With DFT-r2SCAN, we obtain for Mg6In3Al in P-3m1 an interband contribution to ε2 at 3 eV of 4.6 and an interband contribution to ε2 at 5 eV of 0.94.
With DFT-r2SCAN, we obtain for Lu3TlN in Pm-3m an interband contribution to ε2 at 0.5 eV of 0.02, an interband contribution to ε2 at 0.75 eV of 0.00, an interband contribution to ε2 at 1 eV of 1.5, an interband contribution to ε2 at 1.25 eV of 5.9, an interband contribution to ε2 at 1.5 eV of 12 and an interband contribution to ε2 at 2 eV of 26.
With DFT-r2SCAN, we obtain for Ca3LaAu2 in No. 26 an interband contribution to ε2 at 0.5 eV of 89, an interband contribution to ε2 at 0.75 eV of 55, an interband contribution to ε2 at 1 eV of 31, an interband contribution to ε2 at 1.25 eV of 25, an interband contribution to ε2 at 1.5 eV of 20 and an interband contribution to ε2 at 2 eV of 11.
With DFT-r2SCAN, we obtain for Hf2Co3Ru in R-3m an interband contribution to ε2 at 3 eV of 17 and an interband contribution to ε2 at 5 eV of 8.4.
With DFT-r2SCAN, we obtain for La3Pt4 in No. 148 an interband contribution to ε2 at 3 eV of 15 and an interband contribution to ε2 at 5 eV of 9.9.
With DFT-r2SCAN, we obtain for Ba2MgAu4Al3 in No. 115 an interband contribution to ε2 at 0.5 eV of 76, an interband contribution to ε2 at 0.75 eV of 42, an interband contribution to ε2 at 1 eV of 34, an interband contribution to ε2 at 1.25 eV of 30, an interband contribution to ε2 at 1.5 eV of 26 and an interband contribution to ε2 at 2 eV of 16.
Calculations on Ni5AlTe2 in No. 139 with r²SCAN+rVV10 yield an interband contribution to ε2 at 0.5 eV of 36, an interband contribution to ε2 at 0.75 eV of 39, an interband contribution to ε2 at 1 eV of 25, an interband contribution to ε2 at 1.25 eV of 31, an interband contribution to ε2 at 1.5 eV of 37 and an interband contribution to ε2 at 2 eV of 23.
Calculations on CaAg2Ga in No. 62 with DFT-r2SCAN yield an interband contribution to ε2 at 3 eV of 7.8 and an interband contribution to ε2 at 5 eV of 4.7.
With DFT-r2SCAN, we obtain for Y2Rh5B2Sb in No. 127 an interband contribution to ε2 at 0.5 eV of 40, an interband contribution to ε2 at 0.75 eV of 31, an interband contribution to ε2 at 1 eV of 26, an interband contribution to ε2 at 1.25 eV of 24, an interband contribution to ε2 at 1.5 eV of 20 and an interband contribution to ε2 at 2 eV of 17.
Calculations on LaYAu2 in No. 123 with DFT-r2SCAN yield an interband contribution to ε2 at 3 eV of 5.0 and an interband contribution to ε2 at 5 eV of 7.3.
Calculations on La6CP2S3 in C2/m with r²SCAN+rVV10 yield an interband contribution to ε2 at 0.5 eV of 4.7, an interband contribution to ε2 at 0.75 eV of 2.5, an interband contribution to ε2 at 1 eV of 1.2, an interband contribution to ε2 at 1.25 eV of 1.7, an interband contribution to ε2 at 1.5 eV of 2.6 and an interband contribution to ε2 at 2 eV of 2.2.
Calculations on Ca3Pd20Si6 in Fm-3m with DFT-r2SCAN yield an interband contribution to ε2 at 3 eV of 10 and an interband contribution to ε2 at 5 eV of 5.8.
Calculations on BaCu2Al in P63/mmc with DFT-r2SCAN yield an interband contribution to ε2 at 0.5 eV of 28, an interband contribution to ε2 at 0.75 eV of 20, an interband contribution to ε2 at 1 eV of 20, an interband contribution to ε2 at 1.25 eV of 18, an interband contribution to ε2 at 1.5 eV of 15 and an interband contribution to ε2 at 2 eV of 8.6.
With DFT-r2SCAN, we obtain for ScMg2Ru in Immm an interband contribution to ε2 at 3 eV of 20 and an interband contribution to ε2 at 5 eV of 5.2.
With DFT-r2SCAN, we obtain for Fe2TiGe in No. 123 an interband contribution to ε2 at 0.5 eV of 34, an interband contribution to ε2 at 0.75 eV of 49, an interband contribution to ε2 at 1 eV of 42, an interband contribution to ε2 at 1.25 eV of 32, an interband contribution to ε2 at 1.5 eV of 27 and an interband contribution to ε2 at 2 eV of 21.
Calculations on Sc3CuAu2 in No. 123 with DFT-r2SCAN yield an interband contribution to ε2 at 0.5 eV of 77, an interband contribution to ε2 at 0.75 eV of 30, an interband contribution to ε2 at 1 eV of 12, an interband contribution to ε2 at 1.25 eV of 6.5, an interband contribution to ε2 at 1.5 eV of 6.2 and an interband contribution to ε2 at 2 eV of 5.7.
Calculations on Ge4P3 in No. 166 with r²SCAN+rVV10 yield an interband contribution to ε2 at 3 eV of 19 and an interband contribution to ε2 at 5 eV of 5.2.
With DFT-r2SCAN, we obtain for BaPdZnGa2 in No. 119 an interband contribution to ε2 at 0.5 eV of 47, an interband contribution to ε2 at 0.75 eV of 39, an interband contribution to ε2 at 1 eV of 30, an interband contribution to ε2 at 1.25 eV of 25, an interband contribution to ε2 at 1.5 eV of 27 and an interband contribution to ε2 at 2 eV of 14.
Calculations on La2Ir3Si in R-3m with DFT-r2SCAN yield an interband contribution to ε2 at 0.5 eV of 63, an interband contribution to ε2 at 0.75 eV of 48, an interband contribution to ε2 at 1 eV of 36, an interband contribution to ε2 at 1.25 eV of 27, an interband contribution to ε2 at 1.5 eV of 28 and an interband contribution to ε2 at 2 eV of 21.
With DFT-r2SCAN, we obtain for Mg9InSn2 in P4/mmm an interband contribution to ε2 at 3 eV of 11 and an interband contribution to ε2 at 5 eV of 1.6.
Calculations on Ca3Ga2Sn4 in No. 12 with DFT-r2SCAN yield an interband contribution to ε2 at 0.5 eV of 20, an interband contribution to ε2 at 0.75 eV of 26, an interband contribution to ε2 at 1 eV of 22, an interband contribution to ε2 at 1.25 eV of 22, an interband contribution to ε2 at 1.5 eV of 28 and an interband contribution to ε2 at 2 eV of 23.
Calculations on Ta2FeCo in No. 38 with DFT-r2SCAN yield an interband contribution to ε2 at 0.5 eV of 51, an interband contribution to ε2 at 0.75 eV of 36, an interband contribution to ε2 at 1 eV of 39, an interband contribution to ε2 at 1.25 eV of 36, an interband contribution to ε2 at 1.5 eV of 33 and an interband contribution to ε2 at 2 eV of 29.
With DFT-r2SCAN, we obtain for SrCu2Ga2Al in No. 63 an interband contribution to ε2 at 0.5 eV of 46, an interband contribution to ε2 at 0.75 eV of 21, an interband contribution to ε2 at 1 eV of 32, an interband contribution to ε2 at 1.25 eV of 39, an interband contribution to ε2 at 1.5 eV of 31 and an interband contribution to ε2 at 2 eV of 27.
Calculations on ordered LaNi2Ge0.5Si1.5 in No. 115 with DFT-r2SCAN yield an interband contribution to ε2 at 3 eV of 11 and an interband contribution to ε2 at 5 eV of 10.
With DFT-r2SCAN, we obtain for Mg5Ga6 in No. 193 an interband contribution to ε2 at 0.5 eV of 85, an interband contribution to ε2 at 0.75 eV of 60, an interband contribution to ε2 at 1 eV of 45, an interband contribution to ε2 at 1.25 eV of 38, an interband contribution to ε2 at 1.5 eV of 39 and an interband contribution to ε2 at 2 eV of 35.
With DFT-r2SCAN, we obtain for CoNi6Al in No. 123 an interband contribution to ε2 at 3 eV of 12 and an interband contribution to ε2 at 5 eV of 5.0.
Calculations on FeCo2Al4 in I4/mmm with DFT-r2SCAN yield an interband contribution to ε2 at 0.5 eV of 35, an interband contribution to ε2 at 0.75 eV of 44, an interband contribution to ε2 at 1 eV of 46, an interband contribution to ε2 at 1.25 eV of 37, an interband contribution to ε2 at 1.5 eV of 31 and an interband contribution to ε2 at 2 eV of 15.
Calculations on ordered Hf0.5Zr0.5Co in No. 123 with DFT-r2SCAN yield an interband contribution to ε2 at 0.5 eV of 19, an interband contribution to ε2 at 0.75 eV of 21, an interband contribution to ε2 at 1 eV of 18, an interband contribution to ε2 at 1.25 eV of 14, an interband contribution to ε2 at 1.5 eV of 12 and an interband contribution to ε2 at 2 eV of 15.
With DFT-r2SCAN, we obtain for ZrRhZnAl in F-43m an interband contribution to ε2 at 3 eV of 16 and an interband contribution to ε2 at 5 eV of 13.
With DFT-r2SCAN, we obtain for Sc4TiAu5 in No. 123 an interband contribution to ε2 at 0.5 eV of 64, an interband contribution to ε2 at 0.75 eV of 25, an interband contribution to ε2 at 1 eV of 14, an interband contribution to ε2 at 1.25 eV of 10, an interband contribution to ε2 at 1.5 eV of 9.0 and an interband contribution to ε2 at 2 eV of 6.1.
Calculations on AgZnSn in No. 12 with DFT-r2SCAN yield an interband contribution to ε2 at 0.5 eV of 63, an interband contribution to ε2 at 0.75 eV of 54, an interband contribution to ε2 at 1 eV of 48, an interband contribution to ε2 at 1.25 eV of 41, an interband contribution to ε2 at 1.5 eV of 35 and an interband contribution to ε2 at 2 eV of 25.
Calculations on Ca2PdAl3 in No. 194 with DFT-r2SCAN yield an interband contribution to ε2 at 0.5 eV of 33, an interband contribution to ε2 at 0.75 eV of 46, an interband contribution to ε2 at 1 eV of 31, an interband contribution to ε2 at 1.25 eV of 29, an interband contribution to ε2 at 1.5 eV of 27 and an interband contribution to ε2 at 2 eV of 17.